Calculated properties

[HSEsol] TlMg₃Zn₈Te₁₂ (P1, #1): volume per atom = 29.9 Å³/atom
[r²SCAN+rVV10] KCu2GeSe4 (I-42m): calculated density = 5.01 g/cm^3, energy above the convex hull of competing phases = 89 meV per atom, cohesive energy per atom = 3.47 eV/atom, N(EF) = 0.47 per eV per atom